silicon monoselenide (Cmc21, #36) by r2SCAN+D4 → surface V_Se formation energy 2.30 eV